PET-OMat-S (machine-learned potential) predicts that NbCu2Al (P4/mmm) has a formation energy of -0.14 eV atom⁻¹.

mBEEF gives IrCoPbO6 (P-31m) (remark: doubtful: it includes the strain energy of another functional's geometry) a ΔE vs. P312 order of 75.49 meV atom⁻¹.

DFT-PBEsol predicts that cubic ReO3 has a computed energy band gap of 0.00 eV. When ReO3 (Pm-3m) is measured, the band gap is 0 eV (metallic, no gap).

rev-vdW-DF2 predicts that Cr2S2ClI (Pmm2) has a formation energy of -0.87 eV atom⁻¹.